According to r²SCAN on r²SCAN+rVV10 geometries, the adsorbed product of the step SiH2* → SiH* + H* (earlier: SiH4 dissociates at its bond to H, then the fragment gives H to the face) on Ru(0001) (clean surface) (coverage 0.99 per nm²) (remark: one H had left the Si atom beforehand, which the equation doesn't show; the product may have lower forms) has a work function with the adsorbate present of 4.96 eV.
At the r²SCAN on r²SCAN+rVV10 geometries level, the adsorbed product of the step BH3 → BH2* + H* on Mo(110) (clean surface) (coverage 0.89 per nm²) (remark: the product may have lower forms) shows a work function with the adsorbate present of 4.55 eV.
According to r²SCAN on r²SCAN+rVV10 geometries, intact adsorbed PCl3 on bare (110) face of RuAl (coverage 1.00 per nm²) (remark: at best metastable, as a reacted form is lower) has a work function with the adsorbate present of 4.93 eV.